Calculations on a surface O atom (bonded to 2 Zr, and to Si of the adsorbate; 0.1 Å above the adsorbate-free surface's top heavy atom) beside reacted SiMe3(OMe) (split into C3H9Si (on O) and CH3O (on Zr)) on bare monoclinic ZrO2(-111) (coverage 0.75 per nm²) with r2SCAN ΔSCF on r2SCAN+rVV10 geometries (remark: its lab check passed, but had no case like this; other products may be lower) yield an O 1s core-level binding energy (CLBE, from the surface's pre-adsorption vacuum level, aligned to one measured peak) of 535.92 eV, an O 1s binding energy shift relative to the substrate peak of 0.77 eV, an O 1s XPS shift due to initial-state effects, measured from the substrate's own peak of 0.04 eV and an O 1s XPS shift due to final-state effects, measured from the substrate's own peak of 0.73 eV.

Calculations on an O atom (bonded to C and Al, and to Hf of the surface) of intact adsorbed AlMe2(OiPr) on bare, unpassivated (001) surface of the monoclinic polymorph of HfO₂ (at a coverage of 0.95/nm²) with HSE06 ΔSCF on r2SCAN+rVV10 geometries (remark: its lab check passed, but had no case like this; the surface is metastable, as it has a lower form; at best metastable, as a reacted form is lower; a bond of the surface opens) yield an O 1s core-level binding energy (CLBE, from the surface's pre-adsorption vacuum level, aligned to one measured peak) of 537.55 eV and an O 1s binding energy shift relative to the substrate peak of 1.50 eV.

With r2SCAN ΔSCF on r2SCAN+rVV10 geometries, we obtain for a surface O atom (bonded to Si, and to Si of the adsorbate; 0.1 Å above the adsorbate-free surface's top heavy atom) beside the adsorbed product of the step O-SiHCl2* + O3 → O-SiCl2(OOOH)* (earlier: SiHCl3 binds at O-H and loses Cl as HCl) on α-cristobalite SiO2(101) with 4.9 single silanols per nm² (coverage 0.61 per nm²) (remark: its lab check passed, but had no case like this; the product may have lower forms) an O 1s core-level binding energy (CLBE, from the surface's pre-adsorption vacuum level, aligned to one measured peak) of 538.33 eV, an O 1s binding energy shift relative to the substrate peak of 0.35 eV, an O 1s XPS shift due to initial-state effects, measured from the substrate's own peak of 0.38 eV and an O 1s XPS shift due to final-state effects, measured from the substrate's own peak of -0.03 eV.

With PBEsol ΔSCF on r2SCAN+rVV10 geometries, we obtain for a surface O atom (bonded to 3 Al, and to B of the adsorbate; level with the adsorbate-free surface's top heavy atom) beside intact adsorbed BH3 on pristine (0001) facet of α-phase Al₂O₃ (at a coverage of 0.73/nm²) (remark: its lab check passed, but had no case like this) an O 1s core-level binding energy (CLBE, from the surface's pre-adsorption vacuum level, aligned to one measured peak) of 536.96 eV and an O 1s binding energy shift relative to the substrate peak of 1.50 eV.